Computed values

According to DFT-PBEsol, SnCSi2O8 in #6 has an average C-site bond length (6 nearest neighbors) of 1.999 angstrom.

According to DFT-PBE, TaNbC2 in Cm has an average C-site bond length (6 nearest neighbors) of 2.241 angstrom.

According to DFT-r2SCAN, CSi3O8 in #12 has an average C-site bond length (6 nearest neighbors) of 1.698 angstrom.